DFT results

When Co2 Mg3 Y4 [P2/m, No. 10] (uniaxially strained by -0.75% along [100]) is calculated with PBEsol, the density of states within about 0.2 eV of the Fermi level is 0.907 states/eV per atom, the energy relative to the unstrained cell is 0.145 meV/atom and the uniaxial stress, positive in tension is -0.228 GPa.

When Cu2 Ga1 Sc2 [P4/mbm, No. 127] is calculated with r²SCAN, the formation energy is -0.41 eV per atom.

When Cr1 Ga1 [Pm$\bar{3}$m, No. 221] (uniaxially strained by -1.6% along [111]) is calculated with PBEsol, the magnetic moment is 0.00 μB per atom.

When S4 Sn3 Te2 [P3m1, No. 156] (in the unit cell of Mo$_3$S$_4$Te$_2$) is calculated with SCAN+rVV10, the density of states within about 0.2 eV of the Fermi level is 0.269 states/eV per atom.

When UAuSb2 [P4/nmm] (+3% biaxial strain in the (001) plane, other dimensions held) is calculated with HSE06 (remark: doubtful: the result may have an error that comes from the set-up or the analysis), the largest spin moment on one atom is 2.326 μB.

When Gd1 Mg2 Pd1 [I4/mmm, No. 139] is calculated with r²SCAN, the formation energy is -0.25 eV per atom.

We ran PBEsol on Rh8Ni [I4/mmm] (at 4 GPa) and found that its density of states within about 0.2 eV of the Fermi level is 1.477 states/eV per atom.

When Cd2 Mg1 S3 [P3m1, No. 156] is calculated with WC, the hole mass (harmonic mean over directions) is 0.390 m_e.

When C$_2$H$_5$F$_6$N$_2$As [P2$_1$/c, No. 14] is calculated with HSE06+D3, the calculated smallest direct gap is 7.659 eV.

We ran MACE-MPA-0 (machine-learned potential) on Cu1 Pd1 Sr1 Zn1 [R3m, No. 160] and found that its shear modulus (Hill average) is 22.90 GPa, its Young's modulus (Hill average) is 58.22 GPa, its elastic constant C11 is 100.7 GPa, its elastic constant C12 is 37.97 GPa, its elastic constant C13 is 14.75 GPa and its elastic constant C33 is 63.08 GPa.

We ran SG4 on Cr1 Cu2 [I4/mmm, No. 139] (remark: not the ground state; doubtful) and found that its elastic constant C13 is 153.4 GPa, its elastic constant C33 is 270.5 GPa, its elastic constant C44 is 108.8 GPa, its Poisson's ratio (Hill average) is 0.366, its longitudinal speed of sound in a polycrystal is 5.623 km/s and its transverse speed of sound in a polycrystal is 2.588 km/s.

When Ba1 Pb6 Pt2 Sr1 [Amm2, No. 38] is calculated with r2SCAN+SOC, the volume is 29.5 Å³ per atom.